Computed values

CO adsorbed on W(110), with half a layer of O in threefold hollows (2×1) (coverage 0.88 per nm², intact) was studied in r2SCAN+rVV10, where its shortest bond from adsorbate C to surface W equals 2.01 Å and its largest change in C-O bond length on adsorption equals 0.032 Å.

An O atom (bonded to 1 In, 1 Ga and 2 Zn; 2.50 Å from the defect) at an O vacancy holding one H (charge +1; as H on metal; the missing O was bonded to 2 Ga and 1 Zn; nearest metals Ga at 1.7 Å, Zn at 1.8 Å, Ga at 2.1 Å, Zn at 3.6 Å and In at 3.6 Å) in a-InGaZnO4 cooled at a rate of 3 × 10¹² K/s was studied in HSE06 on r2SCAN geometries (remark: such values missed their lab check; a learned potential made the glass; includes a lasting rearrangement of the glass), where its quadrupole coupling C_Q of ¹⁷O equals -3.70 MHz.

Within r2SCAN ΔSCF on r2SCAN+rVV10 geometries, an O atom (in C7H9O2Si; bonded to C and Si) of the adsorbed product of the step O-SiPh(OMe)2* + H2O → O-SiPh(OH)(OMe)* + MeOH (earlier: SiPh(OMe)3 binds at O-H and loses OMe as MeOH) on amorphous SiO2 with 4.1 OH groups/nm² (θ = 0.69 nm⁻²) (remark: its lab check passed, but had no case like this; one small patch, and a learned potential made the glass; the surface is metastable, as it has a lower form; the product may have lower forms) is found to have a core-level O 1s binding energy (from the vacuum level of the adsorbate-free surface, calibrated to one measured line) of 538.23 eV, a core-level O 1s binding-energy shift (relative to the substrate's own line) of 0.02 eV, an initial-state part of the O 1s shift (relative to the substrate's own line) of -0.21 eV and a final-state (screening) part of the O 1s shift (relative to the substrate's own line) of 0.23 eV.

Within ωB97M-V//ωB97X-D3(BJ), the gas-phase dissociation ZnMe(O2CH)⁺ → ZnMe⁺ + O2CH (remark: not checked against measurements) is found to have a dissociation energy at 0 K of 2.09 eV.